DFT results

Calculations on interstitial H in Sr2PO3N (space group Pnma) (in the growth that favours it most) with r2SCAN with HSE06 band edges yield a midgap formation energy of 1.23 eV.

With DD-RSH-CAM, we obtain for a phosphorus vacancy in MgCuP (space group Pnma) an E(+1/0) - E_VBM of 0.50 eV and an E_CBM - E(+1/0) of 0.00 eV.